r2SCAN+rVV10 run on OH-covered m-HfO2(-111) (terminal hydroxyls: 2.3 nm⁻², bridging hydroxyls: 2.3 nm⁻²), reaction [C6H6N]* + HfCl4 → Cl* + [C6H6N]HfCl3 at a full inhibitor layer of aniline (bound by aniline + OH* → C6H6N* + H2O; 4.6 per nm²), A = 1.31 nm² per cell (remark: an unconfirmed saddle) finished: TS Hf···N distance, shorter reacting contact = 2.23 Å, larger reactive Hf-N separation at the transition state = 3.46 Å, TS Cl···Hf distance, shorter reacting contact = 2.93 Å, larger reactive Cl-Hf separation at the transition state = 3.57 Å
r2SCAN+rVV10 run on clean TiN(100) surface, reaction Mo(CO)6 → Mo(CO)5* + CO* at a full inhibitor layer of trimethoxy(propyl)silane (bound by Si(nPr)(OMe)3 → SiC5H13O2* + CH3O*; 1.7 per nm²), A = 1.78 nm² per cell (remark: an unconfirmed saddle) finished: dTS(Mo–C), reacting atoms = 2.28 Å, dTS(C–Ti), reacting atoms = 3.03 Å